Simulation summary

1. cleavage of the Si–N bond in the silicon nitride model cluster SiF3-N(SiH3)2 by aqueous OH⁻ in the presence of N(CH3)4⁺, associative route in 1 M pre-associated etchant with 3 extra explicit solvent waters: LC-ωPBE-D3(BJ)/SMD//B3LYP-D4 (remark: this method missed its lab check; ωB97M-V's Si-N barriers are far below those from measured etch rates) Gibbs free energy barrier at 25 °C (largest rise from the reactants or any preceding minimum) 82.9 kJ/mol, log10 k (Eyring, per bond, k in s⁻¹, 25 °C, 1 M preassociated etchant) -1.7
2. hexagonal ruthenium (Ru) (P63/mmc), (4-1-30) slab, unreconstructed stepped surface, (10-10) terraces with closely spaced top two planes, PBEsol minimum-energy edge termination with 7-fold coordinated Ru as its least coordinated atom: r²SCAN+rVV10 on rescaled PBEsol geometries (remark: not checked against measurements; run without spin, though a magnetic state lies lower) specific surface energy 3.9 J m⁻²
3. bulk solid HfF4 (C2/c), etch reaction HfF4(s) + H(Me2amd)(g) → HfF3(Me2amd)(g) + HF(g) (Me2amd = N,N'-dimethylacetamidinate): r²SCAN+rVV10 overall reaction energy, normalised to the number of atoms removed 2.92 eV
4. a-In-Ga-O (cation ratio In:Ga = 1:2), O atom (bonded to 1 In and 2 Ga at 1.83 to 2.13 Å), quenched sample no. 2, free of defects: DFT (r2SCAN) (remark: such values missed their lab check; a learned potential made the glass) ¹⁷O quadrupolar coupling constant C_Q 4.65 MHz, electric-field-gradient (EFG) asymmetry η 0.42
5. conversion of Ti(C6H6)2(g) + 2 SiCl4(g) + 4 H2(g) into TiSi2(s) + 2 C6H6(g) + 8 HCl(g): rev-vdW-DF2 (remark: this method missed its lab check, putting depositions too far uphill) electronic energy of reaction 4.35 eV, reaction Gibbs energy at 200 °C with all gaseous species at partial pressures of 1 bar 2.13 eV, reaction Gibbs energy at 300 °C with all gaseous species at partial pressures of 1 bar 1.66 eV, reaction Gibbs energy at 400 °C with all gaseous species at partial pressures of 1 bar 1.20 eV
6. amorphous mixed oxide of indium, gallium and zinc in the atomic proportions 3:1:1, O atom (bonded to 2 In, 1 Ga and 1 Zn; 3.92 Å from the defect) at an O vacancy holding one H (charge -1; as H on metal; the missing O was bonded to 3 In; nearest metals In at 1.8 Å, In at 1.9 Å, In at 2.1 Å, Ga at 3.5 Å and In at 3.7 Å): LAK on r²SCAN geometries (remark: such values missed their lab check; a learned potential made the glass; it may ionize in a larger cell; metals trap two of the electrons, and in HSE06 such forms are almost never as stable as charge +1; the sign means little, as η is near 1) ¹⁷O quadrupolar coupling constant C_Q 1.77 MHz
7. aqueous conversion of [Ni(C7H4O3)(H2O)4] (octahedral, triplet, ligand bound by 1 carboxyl O and 1 phenolic O) to [Ni(C7H5O3)(OH)(H2O)4] (octahedral, triplet, ligand bound by 1 carboxyl O, protonated at phenolic O), balanced by liquid water; ligand, in any protonation state: salicylate: LC-ωPBE-D3(BJ)/SMD//B3LYP-D4 with no outer waters (remark: not checked against measurements) ΔG⦵ at 25 °C 31.7 kJ/mol
8. aqueous ligand substitution [Ge(OH)5]⁻ + C3H4O4 → [Ge(C3H2O4)(OH)3(H2O)]⁻ + H2O, ligand, in any protonation state: malonate: ωB97M-V/SMD//B3LYP-D4 with 12 explicit outer waters (remark: not checked against measurements, and ωB97M-V/SMD's mean absolute error on binding constants is 1.8 log units) log_10 K (25 °C) 6.6, Δ_rG⦵(25 °C) -37.4 kJ/mol
9. pristine (100) surface of TiN, inhibitor layer of acetylacetone (enol) (bound by Hacac → C5H7O2* + ½ H2), supercell area 1.78 nm², surface density 0.6 molecules per nm²: r²SCAN+rVV10 (remark: its electronic state is in doubt) work function (WF) 2.72 eV
10. beta-silicon nitride, C_i, charge +2, atom: Si with 4 N at 1.70 to 1.96 Å and 1 C at 2.04 Å, 2.0 Å from the defect: DFT (r2SCAN) ground-state q_Bader(Si) 3.07 e, change in Si Bader charge relative to the perfect crystal -0.01 e
11. reduced-density amorphous InGaZnO4 (ρ = 5.24 g cm⁻³), O atom (bonded to 1 Ga and 3 Zn; 3.69 Å from the defect) at interstitial H (charge -1; as H on metal; nearest metals Ga at 1.5 Å, Ga at 2.8 Å, Zn at 3.0 Å, Ga at 3.1 Å and Zn at 3.7 Å): LAK on r²SCAN geometries (remark: such values missed their lab check; a learned potential made the glass; usually not the lowest form at this charge) ¹⁷O quadrupolar coupling constant C_Q 2.39 MHz
12. a-Ta2O5 with an OH site density of 4.7 sites/nm², bis(ethylcyclopentadienyl)ruthenium adsorbed on a full inhibitor layer of acetic acid (bound by AcOH + OH* → C2H3O2* + H2O; 3.9 per nm²), simulation cell cross-section 1.27 nm²: transition-state theory on optB88-vdW//r²SCAN+rVV10 (remark: not checked against measurements; one patch of a glass that a learned potential made; the slab has a lower form; with estimated vibrations) Arrhenius activation energy of molecular desorption at 250 °C 0.97 eV, common logarithm of k_des in s⁻¹ for the molecularly adsorbed species leaving intact at 150 °C 6.6, common logarithm of k_des in s⁻¹ for the molecularly adsorbed species leaving intact at 250 °C 8.9, common logarithm of k_des in s⁻¹ for the molecularly adsorbed species leaving intact at 350 °C 10.4
13. bare Co(0001), Si atom (bonded to N and 3 C) of intact adsorbed SiMe3(NMe2), coverage 1.19 per nm²: RPBE ΔSCF on r²SCAN+rVV10 geometries (remark: its lab check passed, but had no case like this; the hole is probably overscreened in this small cell) BE(Si 2p3/2) relative to the Fermi edge with single-line experimental calibration 101.06 eV
14. rutile tin dioxide, F_O–V_Sn, charge -2, spin 1/2, about C1 symmetry, nucleus: Sn with 6 O at 2.03 to 2.07 Å, 3.95 Å from the atom with the most spin: PBEsol on HSE06 geometries (remark: the isotropic part lacks core polarization) Fermi contact term of the ¹¹⁹Sn hyperfine interaction 33.0 MHz, axial hyperfine parameter b(¹¹⁹Sn) in A∥ = a + 2b -0.35 MHz
15. gaseous HOCH2CH2OH, name: ethylene glycol: ωB97M-V//ωB97X-D3(BJ) energy of the optimised cation relative to the vertically ionised molecule -0.96 eV
16. Ag single atom + V_Se(top) in free-standing 1H-MoSe2 monolayer, landing site when arriving from above: r²SCAN+rVV10 Q_B(Ag) 0.05 e, μ_Ag (Hirshfeld) 0.06 μB, total magnetisation 1 μB, minimum Ag–Mo distance 2.78 Å
17. F on O's site in amorphous In-Ga-Zn oxide (In:Ga:Zn = 4:1:1), at an O site originally bonded to In at 2.13 Å, In at 2.18 Å, In at 2.26 Å, In at 2.32 Å, Fermi level at the conduction band minimum, against ½F2 and ½O2: hybrid DFT (HSE06) (remark: a learned potential made the glass; not checked against measurements; one site in one model; may include the glass's own relaxation) E^f (q = +1) -1.11 eV
18. Si2H6/Cu(111) adsorption system: optB88-vdW//rev-vdW-DF2 (remark: the same calculation in rev-vdW-DF2 missed its lab check on binding energies; an adsorbate has partly split) harmonic ΔG_ads at 200 °C, 10 Pa 0.39 eV, harmonic ΔG_ads at 300 °C, 10 Pa 0.65 eV, harmonic ΔG_ads at 400 °C, 10 Pa 0.90 eV
19. BP (F-43m), Al on B's site at the coherent twin boundary on (111), a rotation twin, charge 0, relative to its site in the bulk: PBEsol on rescaled r²SCAN geometries (VASP) (remark: not checked against measurements) E_site (hexagonal stacking, 1.0 Å from the fault midplane toward the anion face) -0.091 eV, site energy at 1.6 Å from the fault center toward the cation face (cubic stacking) -0.103 eV
20. the aqueous cleavage of the Ge-Si bond of GeH3-SiH3 (a cluster model of SiGe) by F⁻, 3 further explicit waters, etchant at 1 mol/L, direct path with no adduct: DLPNO-CCSD(T)/CBS//B3LYP-D4 plus ωB97M-V/SMD solvation (remark: this method missed its lab check; no saddle was found, so a constrained structure stands in for it; in ωB97M-V/SMD it lies below a neighboring minimum, so is no barrier from that side) G_rel of the first TS (Ge-F forming, Ge-Si breaking) at 25 °C, referenced to the free reactants 167.4 kJ/mol, Gibbs energy at 25 °C of the second transition state, where the germanium–oxygen bond forms, referenced to infinitely separated reactants 172.4 kJ/mol
21. CH3N(C)CHC/Ni(111) adsorption system: rev-vdW-DF2 shortest interfacial C–Ni bond, adsorbate C to surface Ni 1.85 Å, d(C–C) in the adsorbate 1.39 Å, longest C–H bond in the adsorbed species 1.10 Å, longest C–N bond in the adsorbed species 1.46 Å
22. cleavage of the Sn–O bond in the tin-oxo resist model cluster Sn(OH)3-OSn(OH)2CH3 by aqueous HF, pathway with the entering group first bound to the metal, at 1 M etchant with 3 more explicit waters: PBE0-D3(BJ)/SMD//B3LYP-D4 (remark: this method missed its lab check; includes the metal's uptake of water; the metal may hold too few waters; forms with a further bridge, which can be much lower, were left out) G(reactant complex) − G(separated reactants) at 25 °C -11.7 kJ/mol, relative Gibbs energy of TS1 (Sn-F formation, 25 °C, separated reactants taken as zero) -0.9 kJ/mol, free-energy difference at 25 °C (first intermediate, with the bond intact and a non-water entering group attached to the metal, minus separated reactants) -51.4 kJ/mol, G(TS2) − G(separated reactants) for H transfer at 25 °C -29.0 kJ/mol, ΔG(separated reactants → Int2) at 25 °C, with the bond still intact and a new ligand other than water on the metal -59.9 kJ/mol, Gibbs free energy change from the separated reactants to the product complex at 25 °C -36.2 kJ/mol
23. clean Ir(111), Mo atom (in MoO2; bonded to 2 O, and to 2 Ir of the surface) of the adsorbed product of the step MoO2Cl* → MoO2* + Cl* (earlier: MoO2Cl2 dissociates at its bond to Cl), 0.98 nm⁻² coverage: PBEsol ΔSCF on r²SCAN+rVV10 geometries (remark: not checked against measurements; the product may have lower forms; less sure for a transition metal in a compound) Mo 3d5/2 CLS (reference: Mo bonded to 2 O and 2 Cl in MoO2Cl2 gas, adsorbate-free surface WF added) -4.68 eV
24. fluorine incorporated in place of oxygen in an amorphous In-Zn-O network (In-to-Zn ratio of 5 to 1), O site, d(O–Zn) = 1.86, 1.98 Å and d(O–In) = 2.04 Å in the pristine structure, E_F = E_CBM, chemical potentials from ½F2 and ½O2: HSE06 (relaxed in HSE06) (remark: a learned potential made the glass; not checked against measurements; one site in one model) E^f (q = +1) -1.66 eV
25. As-substituted RuAl(110) (one Al replaced in the terminating Al/Ru plane): rev-vdW-DF2 (remark: this method missed its lab check on pure metals) As-on-Al defect formation energy E_f (chemical potentials: gas-phase AsH3 − 3/2 H2 for As, elemental solid for Al) -1.09 eV, segregation energy E_seg with respect to the same type of site at a depth of 4.2 Å (negative if this site is favoured) -0.88 eV
26. aluminum-doped In2O3 (Ia-3) containing 4.8×10²⁰ cm⁻³ of substitutional Al_In (1.56% of that sublattice), dopants: neutral and periodic, site neighbors: 6 O, lattice: undoped r2SCAN, site symmetry: -3, SOC: off: TASK on r²SCAN geometries (remark: not checked against measurements; another form is close in energy, and other methods may prefer it) Ω_cell × rms electron–dopant matrix element M_kk′ for k and k′ 0.54 Å⁻¹ apart at 0.99 eV from the band edge 45 eV Å³
27. one additional Li atom in a low-density amorphous SiO2 network, net charge +1, mean of the cells: DFT (r2SCAN) (remark: the glass is a bond-switching model) Q_Bader(Li) at the initial minimum of the migration path 0.92 e, M_tot (initial state of migration) 0 μB, closest-atom distance from Li at the starting site for migration 2.00 Å, distortion energy of the amorphous matrix in the initial state of migration 0.53 eV
28. Pt(001)/P4mm-PbTiO3(001)/Pt(001) junction in short circuit, 17 cation planes thick, ending in PbO, fcc Pt strained to fit the film, abrupt single-domain model, with Sr in place of all the outermost cations at its top interface, polarized toward the top interface: PBEsol on r²SCAN+rVV10 geometries (remark: not checked against measurements; carriers spilled into the film in r2SCAN+rVV10, so barriers and fields reflect a pinned band edge, not the interface) top-interface n-type SBH change from its stoichiometric value -1.02 eV
29. cubic Zr-Al compound Zr3Al (Pm-3m), Zr_Al: r²SCAN + dilute-defect thermodynamics (remark: not checked against measurements) effective defect formation energy E_f,eff from the local Arrhenius slope of concentration at 300 °C, stoichiometric compound 0.86 eV, effective formation energy at 300 °C with 0.2 at.% excess Al 1.72 eV, effective formation energy at 300 °C with 0.2 at.% excess Zr 0.00 eV
30. cubic carbon (C) (Fd-3m), V_C, most stable geometry for each charge state: hybrid DFT (HSE06) (remark: the spin is unsure) thermodynamic transition level ε(0/-1) relative to the valence band maximum at a hydrostatic volumetric strain of -1.5% 2.242 eV, thermodynamic transition level ε(0/-1) relative to the valence band maximum at a hydrostatic volumetric strain of +1.5% 2.255 eV, ε(0/-1) − E_VBM at -2% (001) biaxial strain, lowest-energy orientation 2.232 eV, ε(0/-1) − E_VBM at +2% (001) biaxial strain, lowest-energy orientation 2.144 eV, Fermi level above E_V at which the stable charge state changes between 0 and -1, for the lowest-energy defect orientation at -1% strain under uniaxial stress along [110] 2.219 eV, Fermi level above E_V at which the stable charge state changes between 0 and -1, for the lowest-energy defect orientation at +1% strain under uniaxial stress along [110] 2.224 eV
31. gaseous InMe(OMe)2, name: dimethoxo(methyl)indium: ωB97M-V without VV10//ωB97X-D3(BJ) net dipole moment 0.91 D
32. aqueous reaction SiF3(N(SiH3)2) + H3PO4 → SiF3(OP(O)(OH)2) + SiH3(NHSiH3), undissociated solutes at 1 mol L⁻¹ in pure water, no explicit solvent molecules: ωB97M-V/SMD//B3LYP-D4 (remark: checked against only a few measurements) Gibbs free energy of reaction at 25 °C -13.8 kJ/mol, electronic energy difference ΔE_el (products minus reactants) -10.4 kJ/mol